First-principles data

Q: What does r²SCAN+D3(BJ) give for CdK2Cl4 (space group C2/m) (remark: doubtful: it relaxed to a cell whose proportions differ from the given one's by over 8%)?
A: The ΔHf is -1.94 eV atom⁻¹.

Task: estimate the r2SCAN meta-GGA result for MoSrF6(001) (space group Fm-3m) (thickness t = 13.0 Å) (remark: doubtful: the run may have ended in a false, metastable or unconverged electronic or spin state).
Answer: surface energy 0.20 J m-2

Task: estimate the GGA-PBEsol result for RhPt2Cu2Ni3 (space group C2/m).
Answer: ΔHf -0.04 eV atom⁻¹

Task: estimate the r2SCAN meta-GGA result for Fe substituting for Cu in chalcopyrite CuInSe2 (space group I-42d) (12.5% Fe).
Answer: a-axis lattice constant 5.817 Å, c 11.68 Å, average distance from the dopant site to its 4 nearest neighbors 2.443 Å and change in average atomic volume 0.586 %